First-principles data

Within r2SCAN, ordered Ba₃Al₀.₅Ga₁.₅GeSi (P1) is found to have a density of states within about 0.4 eV of the Fermi energy of 0.392 states/eV per atom and a formation energy referenced to the C2/c phases of Ba₃Al₂GeSi and Ba₃Ga₂GeSi of -1.267 meV per atom.

CuSnSbSe₃ (P2₁/m) was studied in PBEsol, where its theoretical E_g (direct) equals 0.501 eV.